Simulation summary

Compound	Space group	Case	Method	Result
Hg2Ga2S3Te	P3m1	at 1 GPa	r2SCAN+D3(BJ)	density of states within about 0.2 eV of the Fermi level 0.458 states/eV per atom
PtAg2Cu	Cmmm	-	HISS	density of states within about 0.2 eV of the Fermi level 0.238 states/eV per atom; mean Fermi velocity 10.71 10⁵ m/s
SrLaIr	Cmcm	on the lattice of SrLaCo	r2SCAN	density of states within about 0.2 eV of the Fermi level 0.726 states/eV per atom
NbRuIrMo	Pmmm	on the lattice of NbRuIrCo	HSE06	density of states within about 0.2 eV of the Fermi level 0.682 states/eV per atom; mean Fermi velocity 7.779 10⁵ m/s
LaCuO	P4/nmm	-	mBEEF	density of states within about 0.2 eV of the Fermi level 0.238 states/eV per atom
Ti2NiB2	P4/mbm	-	PBEsol	density of states within about 0.2 eV of the Fermi level 0.650 states/eV per atom; shear modulus (Hill average) 160.1 GPa; Young's modulus (Hill average) 389.9 GPa; elastic constant C11 414.3 GPa; elastic constant C12 87.63 GPa; elastic constant C13 180.3 GPa
Zr2Ag3	I4/mmm	-	PBEsol	density of states within about 0.2 eV of the Fermi level 0.998 states/eV per atom; elastic constant C11 126.1 GPa; elastic constant C12 134.0 GPa; elastic constant C13 115.3 GPa; elastic constant C33 152.6 GPa; elastic constant C44 55.29 GPa
ZrTiSi2	Amm2	-	r2SCAN	density of states within about 0.2 eV of the Fermi level 0.309 states/eV per atom; mean Fermi velocity 3.921 10⁵ m/s; Drude plasma energy (mean over directions) 3.198 eV; resistivity times mean free path, ρλ (mean over directions) 24.42 10⁻¹⁶ Ω m²